compound, symmetry, case, theory, remark, heat of formation [eV/atom]
ordered Mg0.5Zn1.5PbTe3, No. 25, -, PBEsol, -, -0.32
Br1 Cl3 Cs3 Cu2 I1, No. 119, -, r2SCAN+D4, doubtful: it includes the strain energy of another functional's geometry, -1.48
Ti4PdCu, Cmmm, -, PBEsol, -, -0.28
Li1 Na1 S4 Sb1 Sc1, No. 10, -, revTPSS, doubtful: it includes the strain energy of another functional's geometry, -1.27
La5 O12 V2, No. 12, ferromagnetically ordered, mBEEF, doubtful: it includes the strain energy of another functional's geometry, -3.48
H1 Mg1 P1 Ra1, No. 156, -, SCAN+rVV10, -, -0.88
Ca3 Mg1 Zn3, No. 44, -, r2SCAN+SOC, doubtful: it includes the strain energy of another functional's geometry, -0.18
S2 Se2 Te2 Zr3, No. 156, "26% unlike-species pairs, P3m1 ordering", rev-vdW-DF2, -, -1.16
Nb1 S1 Se3 Te2 Zr2, No. 8, -, SevenNet-0 (machine-learned potential), doubtful: it includes the strain energy of another functional's geometry, -1.04
Cu2AlGaSe4, I-4, -, rSCAN, -, -0.67
Ag3 Se4 Te1, No. 74, -, PET-OMAD-S (machine-learned potential), -, -0.02
Ag1 In2 Sb1, No. 38, -, PBEsol, -, 0.07
Au1 P1 Te2, No. 6, -, r2SCAN+D3(BJ), -, 0.15
Ga2 In3 Lu3 Ni1, No. 189, -, OFR2, doubtful: it includes the strain energy of another functional's geometry, -0.59
Ti2Co3Ge, P63/mmc, -, PBEsol, -, -0.53
ScLi4Sn, F-43m, -, LDA, doubtful: it includes the strain energy of another functional's geometry, -0.16